DFT results

crystal & symmetry & system & method & donor ionisation energy (EC − ED) [eV] & acceptor level position above Ev [eV] & depth ΔE of the deepest defect level from the closer of Ec and Ev [eV] \\
\hline
SnCaS2 & R-3m & H interstitial & r²SCAN+rVV10, against HSE06's band edges & 1.23 & 0.57 & 0.57 \\